First-principles data

With EAM (force field), we obtain for TiAl8 (I4/mmm, No. 139) a Hill-averaged shear modulus G_H of 22.53 GPa, a VRH Young's modulus of 60.46 GPa, a stiffness matrix element C11 of 95.81 GPa, a stiffness matrix element C12 of 43.97 GPa, a stiffness matrix element C13 of 51.50 GPa and a stiffness matrix element C33 of 88.19 GPa.
With rMS-RPBEl, we obtain for Zr4MoN5 (R-3m) an E_f of -1.29 eV atom⁻¹.
Calculations on Ta2GaSi (P6_3/mmc, No. 194) with vdW-DF-C09 yield an E_f of -0.04 eV atom⁻¹.
Calculations on TiV3C3 (R3m) (-3% biaxial strain in the (0001) plane) with GFN1-xTB (tight binding) yield an E(ε) − E(0) of 14.13 meV per atom and a mean biaxial stress (tension positive) of -9.679 GPa.
Calculations on C4H8N2O2Se (P-1) (+1% biaxial strain in the (010) plane) with DD-r2SCANH yield a calculated electronic band gap of 4.90 eV.
With DFT-r2SCAN, we obtain for NbMo (Pm-3m, No. 221) a DOS within ~0.2 eV of E_F of 0.552 states/eV per atom, a mean magnitude of the group velocity on the Fermi surface of 8.773 10⁵ m/s, a Hill-averaged shear modulus G_H of 78.28 GPa, a VRH Young's modulus of 210.4 GPa, a stiffness matrix element C11 of 393.1 GPa and a stiffness matrix element C12 of 140.1 GPa.
With DFT-PBEsol, we obtain for Mn2Ga2Si (P-3m1, No. 164) (-3% biaxial strain in (0001), no Poisson relaxation) a mean NN distance of 2.373 angstrom, a minimum distance from Si to its nearest neighbors of 2.311 angstrom and a longest Si–neighbour distance in the first coordination sphere of 2.311 angstrom.
In the lab, unstrained InF3 (R-3c) shows a band gap of 8.2 eV. With DFT (LDA), we obtain for InF3 (R-3c) (+1.5% biaxial strain in the (0001) plane) a calculated electronic band gap of 4.27 eV.
Calculations on HfGeSi2O8 (P3, No. 143) with HSE06@PBE yield a calculated lowest direct band-gap energy E_dir of 6.467 eV.
With DFT-PBEsol, we obtain for PtNi2Si4 (R-3m) a lowest zone-center optical phonon frequency (negative if imaginary) of 74.46 1/cm.
Calculations on ReRu4Co3 (Cmm2) (at 1.5 GPa) with DFT-r2SCAN yield a net magnetization of 0.46 μB per atom.
Calculations on HfFeNi6 (P4/mmm) (+2% uniaxial strain along [001]) with LDA (VWN) yield a net magnetization of 0.56 μB per atom.
In experiments on Fe3Si (BiF3 type (D03), Fm-3m), a = 5.655 Å. In experiments on Fe3Si (D0_3, Fm-3m), the density is 7.25 g/cm³ (from lattice parameters). With DFT-PBEsol, we obtain for D03 Fe3Si (ferromagnetic order) a unit cell dimension a of 5.557 angstrom, a mass density of 7.573 g/cc and a mean NN distance of 2.406 angstrom.
With DFT-HSE06, we obtain for K2SeF2Cl4 (I4/mmm, No. 139) an E_f of -1.47 eV atom⁻¹.
With DFT-r2SCAN, we obtain for cubic double perovskite Sr2AlTaO6 (+0.5% biaxial strain parallel to (110)) a conduction-band effective mass of 0.86 m_e.
With HSE06+D3, we obtain for SeO2 (P2_12_12_1, No. 19) (pressure: 1 GPa) a calculated electronic band gap of 4.86 eV.